| crystal | symmetry | system | functional | result |
|---|---|---|---|---|
| ordered Sn₀.₅Ge₀.₅ | #44 | As-on-Ge substitution (site 3 of 5), 1 of 15 replaced | DFT-r2SCAN | ΔE_sub 0.19 eV |
| Sc₂SeTe₂ | - | neutral Sc vacancy in a sheet, simulation box of 35 atoms | DFT-PBE | separation of the outermost nuclei along the surface normal 6.705 Å; mean outward displacement of first-shell atoms from the defect site -0.024 Å; displacement d_max of the most displaced host atom 0.162 Å |